Calculated properties

Q: What does r2SCAN meta-GGA give for an O atom (bonded to 1 In, 1 Ga and 1 Zn; 2.75 Å from the defect) at interstitial H (charge +1; as a hydroxyl; nearest metals Zn at 2.4 Å, Zn at 2.4 Å, Zn at 2.7 Å, In at 2.8 Å and Ga at 2.9 Å) in a-InGaZnO$_{4}$ at a low density of 5.24 g/cm³ (remark: not checked against measurements; a learned potential made the glass; includes a lasting rearrangement of the glass; without the cell's charged background, about 0.2 eV higher per unit of positive charge; with the core hole its sign may differ)?
A: The initial-state O 1s core-level binding energy shift relative to the O average in the defect-free film is -0.24 eV and the initial-state O 1s core-level binding energy shift relative to the same atom in the defect-free structure is -0.15 eV.

Task: estimate the r2SCAN meta-GGA result for an O atom (bonded to 3 Ga; 2.68 Å from the defect) at an O vacancy holding two H (charge 0; as two H on metals; the missing O was bonded to 2 Ga and 1 Zn; nearest metals Ga at 1.7 Å, Ga at 2.9 Å, Ga at 3.1 Å, Zn at 3.6 Å and Ga at 3.7 Å) in amorphous gallium-zinc oxide (1:1 Ga:Zn) (remark: not checked against measurements; a learned potential made the glass; includes a lasting rearrangement of the glass; with the core hole its sign may differ).
Answer: initial-state O 1s core-level binding energy shift relative to the O average in the defect-free film 0.91 eV and initial-state O 1s core-level binding energy shift relative to the same atom in the defect-free structure 0.16 eV

Q: What does r2SCAN meta-GGA give for an O atom (bonded to 2 In and 2 Zn; 3.05 Å from the defect) at interstitial H (charge +1; as a hydroxyl; nearest metals Zn at 2.3 Å, In at 2.6 Å, In at 2.7 Å, In at 2.8 Å and In at 3.0 Å) in amorphous In-Zn oxide (In:Zn = 2:1) (remark: not checked against measurements; a learned potential made the glass; without the cell's charged background, about 0.2 eV higher per unit of positive charge; with the core hole its sign may differ)?
A: The initial-state O 1s core-level binding energy shift relative to the O average in the defect-free film is 0.15 eV and the initial-state O 1s core-level binding energy shift relative to the same atom in the defect-free structure is 0.23 eV.

Task: estimate the r2SCAN meta-GGA result for an O atom (bonded to 3 Ga; 3.46 Å from the defect) at an O vacancy holding one H (charge +1; as H on metal; the missing O was bonded to 3 Ga; nearest metals Ga at 1.7 Å, Ga at 1.8 Å, Ga at 2.6 Å, Ga at 3.3 Å and Ga at 3.4 Å) in amorphous gallium-zinc oxide (5:1 Ga:Zn) (remark: not checked against measurements; a learned potential made the glass; includes a lasting rearrangement of the glass; without the cell's charged background, about 0.2 eV higher per unit of positive charge; with the core hole its sign may differ).
Answer: initial-state O 1s core-level binding energy shift relative to the O average in the defect-free film -0.04 eV and initial-state O 1s core-level binding energy shift relative to the same atom in the defect-free structure -0.06 eV